Computed values

Crystal  Space group  Case  Theory  Remark  Result
Li5ScN2Te  P4/mmm  -  LDA  without LO-TO splitting  top zone-centre optical mode 696 cm⁻¹
RuCoSn₂  P2₁  -  PBE  -  lattice parameter along the a axis 5.121 Å; cell parameter along the b axis 5.146 Å; lattice parameter c 5.144 Å; D_calc 9.736 g/cm^3; average nearest-neighbor distance 2.639 Å; β (conventional cell) 90.28 °
TaMoCo6  P4/mmm  -  LDA  -  DOS within ~0.2 eV of EF 1.046 states/eV per atom; maximum atom-resolved spin moment 0.001 μ_B
CrCuSeTe  P3m1  +0.8% [0001] uniaxial strain  MACE-MPA-0 (machine-learned potential)  -  strain energy per atom 0.168 meV/atom; σ_uniaxial (tensile > 0) 0.344 GPa
WAg  Pm-3m  external pressure of 8 GPa  r²SCAN  -  DOS within ~0.2 eV of EF 1.133 states/eV per atom; average vF 4.068 10⁵ m/s
ordered SnS₀.₅Te₀.₅  P4/mmm  external pressure of 2 GPa  PBE  -  relative change in volume ΔV/V0 -4.232 %
wolframite-type ScTaO₄  -  -  PBE  -  theoretical min. direct gap 4.070 eV
In₅AlN₆  P31m  -  r²SCAN  -  E_f -0.34 eV/atom